When the (100) surface of Al3RhO6 (P21/c) is calculated with r²SCAN+rVV10, the γ_surf is 1.16 J m⁻². When Bi2SiS5 (P21/c) is calculated with r²SCAN+rVV10, the net magnetic moment μ is 0.00 μB per atom. We ran r²SCAN on xenotime-type lutetium(III) phosphate and found that its net magnetic moment μ is 0.00 μB per atom. We ran r²SCAN+rVV10 on CrSn3P4 (P3) (remark: the magnetic order is undecided) and found that its maximum local moment m_max is 2.77 μB, its magnetization is 0.00 T, its absolute DOS spin polarization at EF is 0.00 % and its min(E_non-FM) − EFM is -3 meV per magnetic atom. We ran r²SCAN+rVV10 on triclinic bismuth ruthenium oxide BiRuO₅ (P-1, No. 2) and found that its mass density is 6.64 g cm⁻³, its formation energy with respect to competing phases is 53 meV/atom, its atomization energy per atom is 4.38 eV atom⁻¹ and its density of states at the Fermi level is 0.20 per eV per atom. We ran HSE on monoclinic Cr₂V₂O₂(BO₄)(PO₄) (C2, No. 5) and found that its calculated minimum direct band gap is 3.28 eV. When rhombohedral europium nickel nitride EuNi₃N₃ (R-3, No. 148) is calculated with r²SCAN, the calculated energy band gap is 0.00 eV. When Zn3Mo2N4 (P3m1) is calculated with r²SCAN, the atomic volume is 11.0 Å^3/atom.